| Compound | System | Method | Remark | Result |
|---|---|---|---|---|
| thermal ALD of iridium on (211)-oriented iridium by sequential exposure to (C5H5)Ir(cod) and NH3 | doses: 10 Pa for 2 s then 100 Pa for 10 s, with 5 s purges, cod: 1,5-cyclooctadiene | a mean-field microkinetic model on rev-vdW-DF2 (worse than guessing on published processes) | this model missed its lab check; every site acts as a step edge in the model; the precursor already loosens a ligand as it lands; the model has no sink for the precursor's carbon, so any that stays limits growth; self-limited growth, with solid C favoured | net Ir growth per cycle (300 °C) 0.32 atoms/nm² |
| thermal ALD of IrAl with Ir(acac)(CO)2 as the iridium precursor, followed by Al(CH3)3 and finally H2, on the Al/Ir termination of IrAl(110) | doses: 10 Pa for 2 s then 100 Pa for 10 s then 100 Pa for 10 s, with 5 s purges, acac: acetylacetonate | a mean-field microkinetic model on optB88-vdW//rev-vdW-DF2 (worse than guessing on published processes) | this model missed its lab check; growth from the precursor alone may be false; the model has no sink for the precursor's carbon, so any that stays limits growth; no growth of IrAl, with solid Al2O3 favoured; that may be false, as this functional puts deposition too far uphill; not yet steady | net Ir growth per cycle (100 °C) 0.014 atoms/nm² |
| thermal ALD of IrSi on Si-terminated IrSi(011) (axes b < a < c) from Ir(acac)(CO)2, then SiCl4, then H2 | doses: 10 Pa for 2 s then 100 Pa for 10 s then 100 Pa for 10 s, with 5 s purges, acac: acetylacetonate | a mean-field microkinetic model on r2SCAN+rVV10//rev-vdW-DF2 (worse than guessing on published processes) | this model missed its lab check; growth from the precursor alone may be false; the precursor already loosens a ligand as it lands; the model has no sink for the precursor's carbon, so any that stays limits growth; saturation is unsure, as dense layers rebuild the surface; self-limited growth, off the film's composition, with solid SiO2 favoured | net Ir growth per cycle (300 °C) 1.1 atoms/nm² |